1. ordered Hf0.5Zr0.5O2 (Pc, #7), N-for-O substitution paired with a La-for-Zr substitution, polar orthorhombic phase, Hf and Zr in alternate (001) planes, charge +2, on the O site with 2 Hf at 2.04 to 2.13 Å and 1 Zr at 2.17 Å, atom: N with 2 O at 1.47 to 1.48 Å, 2 Hf at 2.12 to 2.28 Å and 1 La at 3.20 Å, part of the defect: HSE06 ΔSCF on r²SCAN geometries (remark: such values missed their lab check) N 1s core-level binding energy shift relative to substitutional N on the O site in charge state -1 6.37 eV
2. m-ZrO2, Mo-for-Zr substitution, charge 0, spin 1, about C1 symmetry, nucleus: O with 3 Zr at 2.17 to 2.27 Å, 1 Mo at 2.20 Å and 1 O at 2.50 Å, 2.2 Å from the atom with the most spin: DD-PBE0 on HSE06 geometries ¹⁷O hyperfine coupling (A_xx + A_yy + A_zz)/3 1.19 MHz, A_dip(¹⁷O) (A∥ = A_iso + 2A_dip) 1.95 MHz, electric quadrupole interaction constant eQV_zz/h of O-17 -1.77 MHz, Voronoi atomic spin population ρ 0.022 electrons
3. 4H-SiC (P63mc, #186), F at an interstitial site paired with a B-for-C substitution, 4H polytype, charge +2, on the C site with 4 Si at 1.89 Å, atom: B with 1 F at 1.41 Å and 2 Si at 1.90 Å, part of the defect: DFT (r2SCAN) net Bader charge on B in the ground state -0.58 e
4. SiCl4* → SiCl3* + Cl* on Co/Si-terminated CoSi(100) with 3.4 preadsorbed CH2CHCH2 per nm², surface cell area 1.17 nm²: RPBE//rev-vdW-DF2 (remark: the layer rearranges into a higher form than its reference, and a lower one may exist; it binds differently on the clean surface) change in apparent activation energy relative to the clean surface, both measured from the gas phase 1.24 eV
5. low-density non-crystalline InGaZnO4 (mass density 5.24 g/cm³), Ga atom (bonded to 4 O; 3.21 Å from the defect) at an O vacancy (charge +2; the missing O was bonded to 1 In and 2 Ga; nearest metals Ga at 2.0 Å, In at 2.6 Å, Zn at 2.8 Å, Ga at 2.8 Å and Ga at 3.2 Å): DFT (r2SCAN) (remark: not checked against measurements; a learned potential made the glass; includes a lasting rearrangement of the glass; without the cell's charged background, about 0.2 eV higher per unit of positive charge; with the core hole its sign may differ) ΔE_B(Ga 1s, initial state) with respect to the pristine-film Ga average -0.05 eV, initial-state Ga 1s core-level binding energy shift relative to the same atom in the defect-free structure -0.08 eV
6. OH-terminated m-HfO2(001) (7.6 bridging OH nm⁻²), C atom (in C8H24N4Ta; bonded to 3 H and N; one of 8 alike) of the adsorbed product of the step O-H* + Ta(NMe2)5 → O-Ta(NMe2)4* + HNMe2, at a coverage of 0.95/nm²: r²SCAN ΔSCF on r²SCAN+rVV10 geometries (remark: not checked against measurements; the product may have lower forms) C 1s CLS relative to the C bound to 3 H and N in gas-phase PDMAT -0.19 eV, initial-state part of the C 1s shift (relative to C bonded to 3 H and N in gaseous Ta(NMe2)5) 0.69 eV, final-state (screening) part of the C 1s shift (relative to C bonded to 3 H and N in gaseous Ta(NMe2)5) -0.88 eV
7. cubic GaP, vacant Ga site paired with a Si-for-Ga substitution, charge 0, spin 1, about Cs symmetry, nucleus: P with 3 Ga at 2.33 to 2.35 Å, 3.59 Å from the atom with the most spin: hybrid DFT (HSE06) Voronoi atomic spin population ρ 0.153 electrons, s-orbital spin population in the atom's PAW sphere 0.018 electrons, net p-electron spin within the atom's projector augmented-wave sphere 0.079 electrons, d-orbital spin population in the atom's PAW sphere 0.001 electrons
8. clean Ir(111), reaction Ru(EtCp)2 → C14H17Ru* + H* (dissociative adsorption), 1.02 nm² surface cell: r²SCAN+rVV10 (remark: other bonds change too; the product has a lower form) ZPE(product) − ZPE(separated reactants) -0.16 eV
9. glassy SiO_x at x = 1.75 (Si40O70 structural model), reaction Si-O + H2 → Si-H + H-O of one molecule with one Si-O bond, for one representative 1.61 Å Si–O bond, attacked Si coordinated by 4 O, leaving O by 2 Si, Si–O–Si angle 123°: PBE0-D3(BJ) on r²SCAN+rVV10 geometries (remark: not checked against measurements; the glass is a bond-switching model) relative energy ΔE of the reactant complex (free gas + empty glass = 0) -0.11 eV
10. Rh (Fm-3m), in compression along [110], other stresses relaxed: DFT (r2SCAN) (remark: past the first instability in r2SCAN) strain perpendicular to both the compression axis and [001] at 19% axial shortening 2.2 %, strain perpendicular to both the compression axis and [001] at 20% axial shortening 2.7 %, strain perpendicular to both the compression axis and [001] at 22% axial shortening 3.6 %
11. borosilicate glass (4 B : 15 Si) with a single Mg interstitial, charge state +1, averaged over the lowest-energy site in each cell: DFT (r2SCAN) (remark: this method missed its lab check; the glass is a bond-switching model) shortest interatomic distance from Mg 2.17 angstrom
12. C-type Y2O3, Zr-for-Y substitution paired with an Al-for-Y substitution, most stable geometry for each charge state: DFT (r2SCAN) (remark: its two charges lie on unlike sites or axes; not checked against measurements) (+2/+1) CTL above the VBM 0.09 eV, pressure coefficient of the (+2/+1) transition level relative to the valence band maximum 16 meV/GPa, pressure coefficient of E_C − ε(+2/+1) 11 meV/GPa